DFT results

PBEsol gives BaRh2Ga3 [P6/mmm] an atomic volume of 19 Å³ per atom.